First-principles data

Q: What does r²SCAN+rVV10 give for polar orthorhombic (Pca21) HfO2 with Al on 6.25% of the cation sites and compensating vacancies on 1.56% of the O sites ((001) film at +2% biaxial strain, one quasi-random Hf30Al2O63 cell)?
A: The mean Born effective charge of Al is 3.32 e, the mean Born effective charge of Hf is 5.15 e and the mean Born effective charge of O is -2.56 e.

Q: What does r²SCAN+rVV10 give for Er-doped wurtzite AlN with Er on 16.7% of cation sites (stress-free, Al40Er8N48 SQS supercell, one configuration)?
A: The mean Born effective charge of Al (perpendicular to c) is 2.58 e, the mean Born effective charge of Al (along c) is 2.71 e, the mean Born effective charge of Er (perpendicular to c) is 3.02 e, the mean Born effective charge of Er (along c) is 3.28 e, the mean Born effective charge of N (perpendicular to c) is -2.65 e and the mean Born effective charge of N (along c) is -2.80 e.

Task: estimate the r²SCAN+rVV10 result for monoclinic (P21/c) HfO2 with Al on 6.25% of the cation sites, Si on 3.12% of the cation sites and compensating vacancies on 1.56% of the O sites (stress-free, one quasi-random Hf29Al2SiO63 cell).
Answer: mean Born effective charge of Al 3.37 e, mean Born effective charge of Hf 5.07 e, mean Born effective charge of Si 3.70 e and mean Born effective charge of O -2.50 e

Task: estimate the r²SCAN+rVV10 result for polar orthorhombic (space group No. 29) ZrO2 with Al on 6.25% of cation sites, compensating V_O on 1.56% and uncompensated V_O on 3.12% of O sites (stress-free, Zr30Al2O61 SQS supercell, one configuration).
Answer: mean Born effective charge of Al 3.35 e, mean Born effective charge of Zr 5.19 e and mean Born effective charge of O -2.66 e